Computed values

Hf4ZnGa (P4/mcc) by HSE03 → calculated band gap 0.00 eV
silver zinc telluride (AgZnTe2) (I-42d, no. 122), (110) facet, film thickness 4.4 Å by HSE → calculated band gap 0.00 eV
InBr3 (C2/m), sheet, 1 layer by evGW0@PBEsol → calculated band gap 5.96 eV
La-Pt compound LaPt (Fm-3m, no. 225), (110) facet, film thickness 16.8 Å by HSE → calculated band gap 0.00 eV; vs experimental value: bulk LaPt (Cmcm): band gap 0 eV (a metal, no gap)
niobium carbide (Nb5C2) (C2/c, no. 15), (110) facet, film thickness 10.0 Å by r2SCAN+SOC → calculated band gap 0.00 eV
ordered Mg0.8Cd0.2Te (R3m, no. 160) by SCAN → calculated band gap 2.06 eV
strontium calcium zinc silicide (SrCaZn2Si2) (P-3m1, no. 164), (11-20) facet, film thickness 4.2 Å by BEEF-vdW → calculated band gap 0.00 eV
Ag4TeO5 (I4/m, no. 87) by HISS → calculated band gap 1.41 eV
MgBe2Hg9S6Te6 (Cm, no. 8) by HSE12+SOC (remark: doubtful: the k-mesh, or the interpolation on it, may be too coarse) → calculated band gap 0.37 eV
sodium lithium gold bromide (NaLi3Au4Br8) (R-3m, no. 166) by GGA-PBEsol → calculated band gap 2.50 eV
iron gold antimonide (FeAuSb4) (P21/c, no. 14) by HSE → calculated band gap 0.00 eV
half-Heusler TiNiGe (F-43m, no. 216) by HSE → calculated band gap 0.86 eV
Sr2GaSbP (P21/m, no. 11) by HSE12 → calculated band gap 0.00 eV
ordered NbW0.5Mo0.5 (Fm-3m, no. 225) by GGA-PBEsol → calculated band gap 0.00 eV
Mn2FeGa (F-43m), (110) surface, 4.0 Å film by PBEsol+SOC → calculated band gap 0.00 eV
silver zinc arsenide (Ag5ZnAs) (P4/mmm, no. 123) by HSE → calculated band gap 0.00 eV